With PBE, we obtain for Na2MoCl3Br3 (R3m) a total magnetic moment per atom of 0.2 μB/atom.
With r2SCAN+rVV10, we obtain for CuCrNI (R3m) (remark: not the ground state) a total magnetic moment per atom of 0.8 μB/atom.
Calculations on manganese sulfide (MnS) (Fm-3m) with PBE (remark: not the ground state) yield a total magnetic moment per atom of 2.4 μB/atom.
Calculations on EuBi3 (P4/mmm) (+1.5% (001) biaxial strain, out-of-plane dimension fixed) with PBEsol yield a total magnetic moment per atom of 0.0 μB/atom.
With RPBE, we obtain for V2CO (P4/mmm) (on the lattice of V2CN) a total magnetic moment per atom of 0.2 μB/atom.
Calculations on HgMnSTe (P4/mmm) (under an applied pressure of 1.5 GPa) with PBE yield a total magnetic moment per atom of 1.2 μB/atom.
Calculations on NaFeMnO4 (Imma) (-1.5% [001] uniaxial strain) with PBE yield a total magnetic moment per atom of 0.3 μB/atom.
With PBE, we obtain for PdCo3 (R-3m) (-2.25% isotropic strain within the (0001) plane) a total magnetic moment per atom of 1.3 μB/atom.